Simulation summary

Crystal; Functional; Remark; Allen–Feldman thermal conductivity κAF at T = 600 K [W/mK]
a-Ge22In14S58Se6; r²SCAN+rVV10; "a learned potential made the glass; this method failed its lab check; its conductivities tend to be low"; 0.221